{"compound": "ScHf4N5", "space_group": "R-3m", "method": "PBEsol", "shear modulus G [GPa]": 171, "E-modulus [GPa]": 423}
{"compound": "BaVTeO6", "space_group": "P-31c, #163", "method": "r²SCAN+U", "shear modulus G [GPa]": 41, "E-modulus [GPa]": 108}
{"compound": "Na2BSO4F3", "space_group": "P-1", "method": "r²SCAN+rVV10", "shear modulus G [GPa]": 19, "E-modulus [GPa]": 47}
{"compound": "CrNi5", "space_group": "Cmmm, #65", "method": "r²SCAN+rVV10", "shear modulus G [GPa]": 108, "E-modulus [GPa]": 275}
{"compound": "Heusler Co2TaGa", "method": "r²SCAN+rVV10", "shear modulus G [GPa]": 110, "E-modulus [GPa]": 283}
{"compound": "Tb3Dy2S6", "space_group": "C2/m, #12", "method": "r2SCAN", "shear modulus G [GPa]": 51, "E-modulus [GPa]": 126}
{"compound": "HgC4N2H14Br4", "space_group": "P21/c", "method": "r²SCAN+D4", "shear modulus G [GPa]": 7, "E-modulus [GPa]": 18}
{"compound": "Ag2W2O7", "space_group": "P-1, #2", "method": "r2SCAN", "shear modulus G [GPa]": 24, "E-modulus [GPa]": 65}
{"compound": "SrPd4Te2", "space_group": "P42/mnm, #136", "method": "r2SCAN", "shear modulus G [GPa]": 32, "E-modulus [GPa]": 86}
{"compound": "RbErTe2", "space_group": "R-3m, #166", "method": "r²SCAN+rVV10", "shear modulus G [GPa]": 20, "E-modulus [GPa]": 50}
{"compound": "rocksalt HfN", "expt.": "shear modulus = 202 GPa (cubic), Young's modulus = 530 GPa (fcc)", "method": "PBEsol", "shear modulus G [GPa]": 167, "E-modulus [GPa]": 419}
{"compound": "Ta8B11", "space_group": "Cmcm", "method": "r2SCAN", "shear modulus G [GPa]": 226, "E-modulus [GPa]": 545}
{"compound": "BiGeTe3", "space_group": "R-3, #148", "method": "r²SCAN+D4", "shear modulus G [GPa]": 13, "E-modulus [GPa]": 32}
{"compound": "Mg3MnO4", "space_group": "Cmmm, #65", "method": "r²SCAN+U", "shear modulus G [GPa]": 112, "E-modulus [GPa]": 274}
{"compound": "Zr4InGe7", "space_group": "I-4m2", "method": "r2SCAN", "shear modulus G [GPa]": 75, "E-modulus [GPa]": 185}
{"compound": "Zr5Se4", "space_group": "I4/m, #87", "method": "r2SCAN", "shear modulus G [GPa]": 35, "E-modulus [GPa]": 92}